* Y2Re3Mn3Al2B2 in Cm, no. 8, double counting: fixed, kelvin: 600: r2SCAN+DMFT at 600 K with a fixed double counting, paramagnetic paramagnet's gap by DMFT 0.0 eV, paramagnet's largest lasting local moment along one axis by DMFT 2.30 μB, largest instantaneous local moment along one axis by DMFT 2.84 μB
* CrTa18Nb4WS16 in Pm, no. 6, double counting: fixed, bands: pbesol, kelvin: 600: PBEsol+DMFT at 600 K with a fixed double counting, paramagnetic paramagnet's gap by DMFT 0.0 eV, mass enhancement by DMFT 1.38, electronic heat capacity coefficient γ by DMFT, per formula unit 66.0 mJ/(mol K²), lasting local moment by DMFT 1.33 μB, instantaneous local moment by DMFT 2.37 μB
* Ti5Fe2AlC5 in P4/mmm, no. 123, j: 0.6, double counting: fixed, bands: pbesol, kelvin: 600: PBEsol+DMFT at 600 K with J = 0.6 eV and a fixed double counting, paramagnetic paramagnet's gap by DMFT 0.0 eV, mass enhancement by DMFT 1.89, electronic heat capacity coefficient γ by DMFT, per formula unit 34.2 mJ/(mol K²), paramagnet's largest lasting local moment along one axis by DMFT 0.95 μB, largest instantaneous local moment along one axis by DMFT 1.88 μB
* Mn2Co4SiAs in P4/mmm, no. 123, double counting: fixed, kelvin: 600: r2SCAN+DMFT at 600 K with a fixed double counting, paramagnetic paramagnet's gap by DMFT 0.0 eV, paramagnet's largest lasting local moment along one axis by DMFT 3.45 μB, largest instantaneous local moment along one axis by DMFT 3.61 μB
* Ni18GaO38 in R-3, double counting: following, bands: r2scan, kelvin: 600: r2SCAN+DMFT at 600 K, paramagnetic paramagnet's gap by DMFT 0.0 eV, mass enhancement by DMFT 1.08, electronic heat capacity coefficient γ by DMFT, per formula unit 63.8 mJ/(mol K²), paramagnet's largest lasting local moment along one axis by DMFT 0.06 μB, largest instantaneous local moment along one axis by DMFT 1.18 μB
* Co2Rh in Pnma, double counting: fixed, bands: r2scan, kelvin: 600: r2SCAN+DMFT at 600 K with a fixed double counting, paramagnetic paramagnet's gap by DMFT 0.0 eV, paramagnet's largest lasting local moment along one axis by DMFT 0.68 μB, largest instantaneous local moment along one axis by DMFT 1.61 μB
* Mn2Ir in Cmcm, no. 63, double counting: fixed, kelvin: 600: r2SCAN+DMFT at 600 K with a fixed double counting, paramagnetic paramagnet's gap by DMFT 0.0 eV, largest instantaneous local moment along one axis by DMFT 3.30 μB
* Ga3TiS6 in P-31m, no. 162, double counting: fixed, bands: pbesol, kelvin: 600: PBEsol+DMFT at 600 K with a fixed double counting, paramagnetic paramagnet's gap by DMFT 0.0 eV, mass enhancement by DMFT 2.11, electronic heat capacity coefficient γ by DMFT, per formula unit 30.4 mJ/(mol K²), paramagnet's largest lasting local moment along one axis by DMFT 0.70 μB, largest instantaneous local moment along one axis by DMFT 1.55 μB